Calculated properties

* Ta$_3$C (space group P2$_1$/m): r²SCAN ρ$_{calc}$ 15.30 g cm⁻³, ΔE vs. competing phases 113 meV/atom, cohesive energy 8.28 eV per atom, DOS at E$_F$ 0.52 per eV per atom
* Zn2HfO4 (space group P4122): r²SCAN ρ$_{calc}$ 7.56 g cm⁻³, ΔE vs. competing phases 77 meV/atom, cohesive energy 5.44 eV per atom
* W$_4$Fe$_2$Ge (space group I4/mmm): r²SCAN ρ$_{calc}$ 14.98 g cm⁻³, ΔE vs. competing phases 53 meV/atom, cohesive energy 6.42 eV per atom, DOS at E$_F$ 0.47 per eV per atom
* Cr$_2$RuSb$_6$ (space group I4/mcm): r²SCAN+rVV10 ρ$_{calc}$ 8.11 g cm⁻³, ΔE vs. competing phases 205 meV/atom, cohesive energy 3.40 eV per atom, DOS at E$_F$ 0.48 per eV per atom
* Ti$_4$CrMnInSb (space group Pmm2): r²SCAN ρ$_{calc}$ 6.44 g cm⁻³, ΔE vs. competing phases 121 meV/atom, cohesive energy 4.02 eV per atom, DOS at E$_F$ 0.41 per eV per atom
* CeScCdH$_7$ (space group C2/m): r²SCAN+rVV10 ρ$_{calc}$ 5.16 g cm⁻³, ΔE vs. competing phases 79 meV/atom, cohesive energy 3.06 eV per atom, DOS at E$_F$ 0.32 per eV per atom
* ordered Ba$_{0.5}$Sr$_{0.5}$Be$_2$P$_2$ (space group Cmmm): r²SCAN ρ$_{calc}$ 3.65 g cm⁻³, ΔE vs. competing phases 5 meV/atom, cohesive energy 4.10 eV per atom
* PdTaBO$_6$ (space group C2/c): r²SCAN ρ$_{calc}$ 7.31 g cm⁻³, ΔE vs. competing phases 64 meV/atom, cohesive energy 5.96 eV per atom
* RbVF3 (space group Pm-3m): r²SCAN+U ρ$_{calc}$ 4.37 g cm⁻³, ΔE vs. competing phases -25 meV/atom
* Au$_2$RuTe$_3$ (space group Pm): r²SCAN+rVV10 ρ$_{calc}$ 10.49 g cm⁻³, ΔE vs. competing phases 52 meV/atom, cohesive energy 3.82 eV per atom, DOS at E$_F$ 0.18 per eV per atom
* Pt$_2$Se (space group P2$_1$/m): r²SCAN+rVV10 ρ$_{calc}$ 13.62 g cm⁻³, ΔE vs. competing phases 248 meV/atom, cohesive energy 5.01 eV per atom, DOS at E$_F$ 0.67 per eV per atom
* SrHf$_2$O$_5$ (space group P2$_1$/c): r²SCAN ρ$_{calc}$ 9.38 g cm⁻³, ΔE vs. competing phases 101 meV/atom, cohesive energy 7.20 eV per atom
* YHfSnN3 (space group Cm): r²SCAN+rVV10 ρ$_{calc}$ 7.11 g cm⁻³, ΔE vs. competing phases 72 meV/atom, cohesive energy 6.19 eV per atom, DOS at E$_F$ 0.10 per eV per atom
* Sr$_2$GeO$_3$ (space group P2$_1$/c): r²SCAN ρ$_{calc}$ 4.85 g cm⁻³, ΔE vs. competing phases 75 meV/atom, cohesive energy 5.18 eV per atom
* BaPt$_2$O$_5$ (space group C2/c): r²SCAN ρ$_{calc}$ 8.18 g cm⁻³, ΔE vs. competing phases 20 meV/atom, cohesive energy 4.75 eV per atom
* Bi2S5 (space group P63/mmc): r²SCAN+rVV10 ρ$_{calc}$ 5.61 g cm⁻³, ΔE vs. competing phases 263 meV/atom, cohesive energy 2.99 eV per atom, DOS at E$_F$ 0.31 per eV per atom